DFT results

orthorhombic In6P5As in C222, no. 21; r2SCAN+D3(BJ); electron effective mass m*: 0.06 m_0